DFT results

When orthorhombic Al<sub>6</sub>Fe<sub>5</sub>Mn (010) [Cmmm] (6.1 Å film) is calculated with DFT-PBEsol, the surface energy γ is 2.3 J/m².
When tetragonal Al<sub>3</sub>Fe (001) [P4<sub>2</sub>/mnm] (6.3 Å film) is calculated with DFT-PBEsol, the surface energy γ is 2.3 J/m².
When orthorhombic AlAsO<sub>4</sub> (100) [Cmmm] (12.0 Å film) is calculated with vdW-DF3-opt1, the surface energy γ is 2.3 J/m².
When monoclinic Ti<sub>3</sub>Se<sub>4</sub> (110) [C2/m] (6.7 Å film) is calculated with DFT-HSE06 (remark: doubtful: it includes the strain energy of another functional's geometry), the surface energy γ is 0.7 J/m².
We ran HSEsol on tetragonal TiHf<sub>2</sub>Si<sub>2</sub> (101) [P4/mbm] (11.3 Å film) (remark: doubtful: it includes the strain energy of another functional's geometry) and found that its surface energy γ is 2.7 J/m².
When cubic PtSrBa (110) [F-43m] (21.0 Å film) is calculated with DFT (LDA) (remark: doubtful: it includes the strain energy of another functional's geometry), the surface energy γ is 0.5 J/m².
When tetragonal Ga<sub>5</sub>PtRh<sub>4</sub> (110) [P4/mmm] (6.2 Å film) is calculated with DFT-PBEsol, the surface energy γ is 1.5 J/m².
When orthorhombic Pd<sub>2</sub>B (010) [Pnnm] (5.1 Å film) is calculated with HSEsol (remark: doubtful: it includes the strain energy of another functional's geometry), the surface energy γ is 1.9 J/m².
When cubic AlAg (001) [Fd-3m] (8.0 Å film) is calculated with r²SCAN+D4, the surface energy γ is 1.3 J/m².
When LiNbO3-type TiMgO<sub>3</sub> (11-20) (7.6 Å film) is calculated with rigid-ion Morse (force field), the surface energy γ is 1.8 J/m².
We ran DFT (LDA) on rhombohedral Sc<sub>2</sub>MgO (11-20) [R3m] (9.6 Å film) (remark: doubtful: it includes the strain energy of another functional's geometry) and found that its surface energy γ is 1.3 J/m².
We ran r²SCAN+SOC on monoclinic PtLa<sub>6</sub>Se<sub>5</sub> (010) [C2/m] (12.8 Å film) (remark: doubtful: it includes the strain energy of another functional's geometry) and found that its surface energy γ is 0.8 J/m².
When monoclinic SnIrSe (001) [P2<sub>1</sub>/c] (8.9 Å film) is calculated with DFT-HSE06 (remark: doubtful: it includes the strain energy of another functional's geometry), the surface energy γ is 1.1 J/m².
When hexagonal Fe<sub>2</sub>Si (10-10) [P-62m] (16.7 Å film) is calculated with PET-OMat-S (machine-learned potential), the surface energy γ is 2.2 J/m².
We ran DFT-r2SCAN on tetragonal Ga<sub>2</sub>AgLa<sub>2</sub> (100) [P4/mbm] (14.2 Å film) and found that its surface energy γ is 1.0 J/m².
When the (11-20) surface of Pd2AuCuSn4 [P-3m1] (10.3 Å film) is calculated with DFT (LDA) (remark: doubtful: it includes the strain energy of another functional's geometry), the surface energy γ is 1.2 J/m².
When the (001) surface of Au6Ag5In [Immm] (6.1 Å film) is calculated with HSEsol (remark: doubtful: it includes the strain energy of another functional's geometry), the surface energy γ is 1.2 J/m².
We ran PET-OMat-S (machine-learned potential) on tetragonal Al<sub>2</sub>Zr<sub>3</sub> (100) [P4<sub>2</sub>/mnm] (7.6 Å film) and found that its surface energy γ is 1.8 J/m².
We ran PET-OMat-S (machine-learned potential) on tetragonal BaO<sub>2</sub> (100) [I4/mmm] (15.1 Å film) and found that its surface energy γ is 0.8 J/m².
When the (001) surface of Sc2TaNbGe2 [P-4m2] (7.4 Å film) is calculated with DFT-HSE06 (remark: doubtful: it includes the strain energy of another functional's geometry), the surface energy γ is 1.1 J/m².
When cubic YPo (10-10) [Fm-3m] (7.6 Å film) is calculated with r²SCAN+D3(BJ)-ATM+SOC (remark: doubtful: it includes the strain energy of another functional's geometry), the surface energy γ is 0.7 J/m².
When tetragonal La<sub>5</sub>Mg<sub>4</sub>Ca (110) [P4/mmm] (5.6 Å film) is calculated with DFT-PBEsol, the surface energy γ is 0.8 J/m².
When tetragonal Ni<sub>4</sub>HfP<sub>2</sub> (001) [P4<sub>2</sub>/mnm] (8.8 Å film) is calculated with vdW-DF3-opt1 (remark: doubtful: it includes the strain energy of another functional's geometry), the surface energy γ is 2.3 J/m².
We ran MACE-MPA-0 (machine-learned potential) on tetragonal SnAuCu (100) [I4/mmm] (8.2 Å film) and found that its surface energy γ is 0.7 J/m².